Simulation summary

According to DFT-HSE06, a B-for-Si substitution complexed with a Ga-for-Si substitution (B_Si–Ga_Si) in quartz (silica) (space group P3221, #154) (charge -1, spin 1/2, about C1 symmetry, nucleus: O with 1 B at 1.53 Å and 1 Ga at 1.91 Å, with the most spin) has an oxygen-17 hyperfine interaction tensor eigenvalue closest to zero of 75.9 MHz, a ¹⁷O principal hyperfine coupling constant (middle by magnitude) of 78.2 MHz, an oxygen-17 hyperfine interaction tensor eigenvalue farthest from zero of -315 MHz and a core-polarization contribution to the ¹⁷O isotropic hyperfine coupling constant of 110 MHz.